monoclinic hafnia (space group P21/c), defect pair of barium on the hafnium site and nitrogen on the oxygen site (Ba_Hf–N_O), lowest-energy configuration for each charge state; HSE06 (remark: not checked against measurements); (2+/3+) defect level above the top of the valence band 1.27 eV; pressure coefficient of ε(+3/+2) − E_V -16 meV/GPa; rate of change with pressure of E_C − E_T for the (+3/+2) level 16 meV/GPa
HfZrO4 (space group P-1), Re on Zr's site, an ordered alloy; r2SCAN (remark: the spin is unsure); local magnetic moment on the Re atom in charge state -1, within its PAW sphere 1.77 Bohr magnetons; local magnetic moment on the Re atom in charge state -2, within its PAW sphere 0.95 Bohr magnetons; local magnetic moment on the Re atom in charge state -4, within its PAW sphere 0.87 Bohr magnetons
amorphous SiO2 with 4.1 OH per nm², band of the O-C stretch of CH3 bonded to O (mixed with the bend of OH bonded to Si; the highest in wavenumber of 3 such; one mode per cell) at the reacting site before the step O-H* + O-Hf(OMe)3* → (O)2Hf(OMe)2* + MeOH (earlier: Hf(OMe)4 monomer binds at O-H and loses OMe as MeOH), 1.5 nm² cell; r2SCAN+rVV10 (remark: one small patch, and a learned potential made the glass); mean bond length ⟨r⟩ of the stretching bonds 1.400 Å; interatomic force constant along the bond axis, from the Cartesian Hessian 22.9 eV/Å²; proportion of the band due to the named motion 50 %
alpha-gallium nitride, defect pair of beryllium on the gallium site and calcium on the gallium site (Be_Ga–Ca_Ga), spin state with total moment 1 μB for defect charge -1 and 0 μB for defect charge -2; DD-r2SCAN (remark: the pair isn't bound at some charges; such values missed their lab check); luminescence band width at 0 K for capture of an electron by the defect with charge -1 0.44 eV; PL FWHM (0 K, hole capture, initial charge -2) 0.41 eV
periodic bulk crystal of LiF (space group Fm-3m), etch reaction LiF(s) + H2O(g) → Li(OH)(g) + HF(g); ωB97M-V//r2SCAN+rVV10 (remark: only r2SCAN+rVV10 has a lab check's verdict); overall reaction energy, normalised to the number of atoms removed 3.69 eV
bare rutile GeO2(110), ordered monolayer of the alcohol C12H26O (R-OH → RO* + H*, R = dodecyl, H* on a surface anion); optB88-vdW on rev-vdW-DF2 geometries (remark: not checked against measurements; sensitive to the slab's thickness; a small difference, which magnifies errors; at one density or more, protons moved, so the layer isn't quite the equation's product); incremental reaction energy per added molecule (2.80 → 3.74 nm⁻², negative if exothermic) -2.7 eV; incremental reaction energy per added molecule (3.74 → 4.20 nm⁻², negative if exothermic) -1.3 eV
adsorbed CF on hydroxylated anatase-TiO2(001), 4.7 terminal OH/nm², coverage 0.78 per nm², reacted: split into CO (with O from the surface, unbound) and F (on Ti), 1 C-F bond opened; HSE06-D3//r2SCAN+rVV10 (remark: not checked against measurements; electrons probably enter the slab's conduction band, so it's sensitive to the cell and method; the real surface's reconstruction is left out; other products may be lower); adsorption energy of the reacted state relative to the gas-phase molecule (negative if exothermic) -4.13 eV
diamond cubic silicon, defect pair of platinum on a lattice site and interstitial fluorine (Pt_Si–F_i), net magnetization 0 μB (q = +1), 1 μB (q = 0), metastable geometry for q = 0; HISS (remark: it has rearranged away from the named sites; such values missed their lab check); luminescence band width at 0 K for capture of an electron by the defect with charge +1 0.08 eV; PL FWHM (0 K, hole capture, initial charge 0) 0.09 eV
excess Ti atom in non-crystalline HfO2, q = +2, midgap Fermi level, mean over the most stable site in each supercell; HSE06 on r2SCAN geometries (remark: not checked against measurements; a learned potential made the glass; an electronic state is unsure; the glass settled further in some cells); solution energy relative to a free Ti atom -6.48 eV
loss of one H atom from adsorbed RuH(PF3)2 to the Al/Ru-terminated RuAl(110) surface, leaving Ru(PF3)2* and H*; harmonic transition-state theory on r2SCAN+rVV10//rev-vdW-DF2 (remark: the same calculation in rev-vdW-DF2 missed its lab check on barriers; a pose with a barely broken bond is lower; the saddle has no imaginary mode on a rigid slab; the slab's lower magnetic state isn't used); log10 of the site-normalized backward rate constant in s⁻¹ at unit coverages, 300 °C 9.6
Si-H bond cleavage of cluster SiH2(CH3)-H (H-rich SiC or SiCO model) by HF2⁻(aq), with 3 extra explicit water molecules and 1 M etchant, via an associative route; r2SCAN-D4/SMD//B3LYP-D4 (remark: this method missed its lab check; the change with temperature is unreliable); base-10 logarithm of the per-bond Eyring rate in s⁻¹ at 80 °C and an etchant concentration of 1 mol L⁻¹ -0.1
α-aluminum oxide, defect pair of carbon on the aluminum site and magnesium on the aluminum site (C_Al–Mg_Al), charge +1, spin 1/2, about C1 symmetry, nucleus: O with 4 Al at 1.84 to 1.98 Å, 2.61 Å from the atom with the most spin; DD-PBE0 on HSE06 geometries; ¹⁷O hyperfine coupling (A_xx + A_yy + A_zz)/3 -2.81 MHz; uniaxial hyperfine constant b of the oxygen-17 nucleus (A∥ = a + 2b) -3.75 MHz; ¹⁷O quadrupole coupling constant 2.24 MHz; Voronoi atomic spin population ρ 0.018 electrons
pristine (111) facet of Rh, ordered monolayer of the carboxylic acid C12H22O2 (R-COOH → RCOO* + ½ H2, R = undec-10-enyl), molecules packed at 4.6 per nm², 2 to a cell; r2SCAN+rVV10 on rev-vdW-DF2 geometries (remark: not checked against measurements); reaction energy per molecule relative to the uncoated surface and gas-phase molecules (negative = favorable) -1.90 eV; work function of the surface without the monolayer 5.25 eV
prereaction complex for gas-phase formation of Sn(CH3)2F2 and CH4 from Sn(CH3)3F and HF by protonolysis, singlet spin state; ωB97X-D3(BJ); length of the Sn–C bond that is cleaved in the reaction 2.11 Å; bond order (Mayer) of the Sn–C bond broken on going from reactants to products 1.07; length of the H–F bond that is cleaved in the reaction 0.96 Å; bond order (Mayer) of the H–F bond broken on going from reactants to products 0.88; d(Sn–F) for the bond formed by the reaction 3.37 Å; Mayer bond order of the new Sn–F bond made by the reaction 0.06
CH3NC(CH3)NCH2 on Si-precovered Ru(10-15) (17.7 Si/nm²), simulation cell of 1.35 nm² in the surface plane; RPBE//rev-vdW-DF2 (remark: the same calculation in rev-vdW-DF2 missed its lab check on clean surfaces; an adsorbed state may be short-lived; the layer is metastable); binding energy to the surface (negative if bound) -2.20 eV; change in adsorption energy relative to the clean surface (positive = weaker binding) 0.12 eV
gaseous BH2(OH2), name: aquadihydridoboron; binary-encounter-Bethe (BEB) theory on Hartree-Fock orbitals with an ωB97M-V threshold (remark: this method missed its lab check); peak value of the total electron ionisation cross-section Q_ion 5.68 Å²
face-centered cubic platinum, vacancy-mediated palladium diffusion on the platinum sublattice, path: the lowest for long-range travel; PBEsol (remark: a rival form or path lies close; this method missed its lab check); activation energy for migration under hydrostatic strain, volume change -1.5% 1.436 eV; activation energy for migration under hydrostatic strain, volume change +1.5% 1.289 eV; migration energy at -2% biaxial strain in the (111) plane for the most favorable orientation 1.337 eV; migration energy at +2% biaxial strain in the (111) plane for the most favorable orientation 1.236 eV; minimum hopping barrier among orientations at ε = -1% under uniaxial stress σ ∥ [100] 1.313 eV; minimum hopping barrier among orientations at ε = +1% under uniaxial stress σ ∥ [100] 1.256 eV
ZrO2:(Y,Cl) in the polar Pca2₁ phase, 6.25% cation-site Y and 3.12% anion-site Cl, unstressed, one Zr30Y2O62Cl2 special quasi-random structure, single-domain, long axis labelled 1, positive 3 along the polarization relative to the fluorite parent phase; r2SCAN+rVV10; clamped-ion e33 0.60 C m⁻²; internal-strain contribution to the piezoelectric constant e33 -2.56 C m⁻²; clamped-ion elastic constant C33 400 GPa
C-type lanthana, interstitial fluorine (F_i); r2SCAN (remark: the guest may have taken a host atom's site); shortest F–La separation, defect charge +1 2.50 Å
an extra Ir atom in borosilicate glass with four B to 15 Si, charge -1, Fermi level at mid-gap, mean over cells' lowest sites; r2SCAN (remark: not checked against measurements; the glass is a bond-switching model); E_sol (ref. bulk Ir) 5.91 eV; solution energy relative to a free Ir atom -1.20 eV
parallel-plate capacitor of wurtzite-type Al0.67Sc0.33N(0001) with both Mo(110) plates grounded, 8 cation planes thick, ordered alloy with zigzag chains of the rarer cation, bcc Mo strained to fit the film, single domain, with Ga in place of all the outermost cations at its top interface, polarized away from the top interface; LDA on r2SCAN+rVV10 geometries (remark: not checked against measurements; an interface reacted); n-type Schottky barrier shift at the top interface with respect to the stoichiometric case -0.38 eV
isolated Hf adatom at the A step of stepped Ni(111) (square microfacet); r2SCAN+rVV10; total-energy difference, adatom at the base of the step minus adatom on the terrace -1.211 eV
cubic gallium arsenide, manganese on the gallium site (Mn_Ga), charge -1, spin 5/2, about Td symmetry, nucleus: As with 4 Ga at 2.44 to 2.45 Å, 6.2 Å from the atom with the most spin, mean of 12 alike; HSE06 (remark: the isotropic part lacks core polarization; in a test radical the isotropic part was over 25% off the all-electron value); isotropic hyperfine coupling to arsenic-75 3.64 MHz; axial component T of the As-75 hyperfine tensor (A∥ = a_iso + 2T) 0.41 MHz
TiAlN2 (space group I41/amd), Rh migration by the interstitial mechanism, an ordered alloy; r2SCAN; QTAIM (Bader) net atomic charge of Rh at the saddle point -0.39 e; magnetic moment of Rh at the transition state 0 Bohr magnetons; relaxation volume at the saddle point 26.5 Å3; nearest rhodium-nitrogen distance at the transition state 1.87 Å; nearest rhodium-aluminum distance at the transition state 2.08 Å; nearest rhodium-titanium distance at the transition state 2.09 Å